Calculated properties

We ran PBEsol on r2SCAN geometries on In substituting for Ta in amorphous Ta75Si25 (averaged over sites) (remark: not checked against measurements; a learned potential made the glass; only 1 site gave a value; sites were chosen for an easy hop of the host's atom) and found that its migration barrier into a neighboring Ta vacancy is 0.17 eV and its vacancy-hop activation energy relative to Ta self-diffusion (migration barrier difference minus binding energy) is -0.71 eV.